Calculated properties

Task: estimate the DD-r2SCANH result for LiSi2BO6 (space group No. 1).
Answer: smallest vertical gap relative to the band gap E_g, both from DD-r2SCANH 0.11 eV